Calculated properties

1. gas-phase reaction Ir(iPr-amd)(chd) → Ir(iPr-amd) + chd, chd: 1,3-cyclohexadiene, iPr-amd: N,N'-diisopropylacetamidinato: ωB97M(2)//PBE0-D3(BJ) (remark: not checked against measurements) bond-breaking enthalpy at 298 K 441.2 kJ mol⁻¹
2. gas-phase reaction Lu(OH)3 → Lu(OH)2 + OH: r²SCAN-D4//PBE0-D3(BJ) (remark: not checked against measurements) bond-breaking enthalpy at 298 K 487.8 kJ mol⁻¹
3. gas-phase reaction MoO2(Me-amd)2 → MoO2(Me-amd) + Me-amd, Me-amd: N,N'-dimethylacetamidinato: PBE0-D3(BJ) (remark: not checked against measurements) bond-breaking enthalpy at 298 K 262.6 kJ mol⁻¹, entropy change of the reaction at 298 K and 1 bar 211 J/(mol K)
4. the gas-phase reaction Si(NHMe)4 → Si(NHMe)3 + NHMe: PBE0-D3(BJ) (remark: not checked against measurements) bond-breaking enthalpy at 298 K 421.1 kJ mol⁻¹, entropy change of the reaction at 298 K and 1 bar 211 J/(mol K)
5. gas-phase reaction Cu(mmp)2 → Cu(mmp) + mmp, mmp: 1-methoxy-2-methyl-2-propoxo: ωB97M-V//PBE0-D3(BJ) (remark: not checked against measurements) bond-breaking enthalpy at 298 K 328.7 kJ mol⁻¹, Gibbs free energy change of the reaction at 298 K and 1 bar 262 kJ mol⁻¹, Gibbs free energy change of the reaction at 500 K and 1 bar 216 kJ mol⁻¹, Gibbs free energy change of the reaction at 700 K and 1 bar 170 kJ mol⁻¹
6. the gas-phase reaction GaH2(SMe) → GaH2 + SMe: r²SCAN-D4//PBE0-D3(BJ) (remark: not checked against measurements) bond-breaking enthalpy at 298 K 337.8 kJ mol⁻¹
7. gas-phase reaction Mo(CO)5(PH3) → Mo(CO)5 + PH3: CCSD(T)//PBE0-D3(BJ) bond-breaking enthalpy at 298 K 143.0 kJ mol⁻¹
8. the gas-phase reaction SiMe3(CH2SiMe3) → SiMe3 + CH2SiMe3: r²SCAN-D4//PBE0-D3(BJ) bond-breaking enthalpy at 298 K 353.2 kJ mol⁻¹
9. gas-phase reaction ZnMeCl → ZnMe + Cl: CCSD(T)//PBE0-D3(BJ) bond-breaking enthalpy at 298 K 460.3 kJ mol⁻¹
10. gas-phase reaction Ti(NMe2)4(OH2) → Ti(NMe2)4 + H2O: PBE0-D3(BJ) (remark: not checked against measurements; a ligand is only loosely held) bond-breaking enthalpy at 298 K 21.2 kJ mol⁻¹, entropy change of the reaction at 298 K and 1 bar 123 J/(mol K)
11. gas-phase reaction ZnMe2(PMe3) → ZnMe2 + PMe3: r²SCAN-D4//PBE0-D3(BJ) (remark: not checked against measurements) bond-breaking enthalpy at 298 K 30.3 kJ mol⁻¹
12. gas-phase reaction YCp2(OtBu) → YCp2 + OtBu: ωB97M(2)//PBE0-D3(BJ) (remark: not checked against measurements) bond-breaking enthalpy at 298 K 489.2 kJ mol⁻¹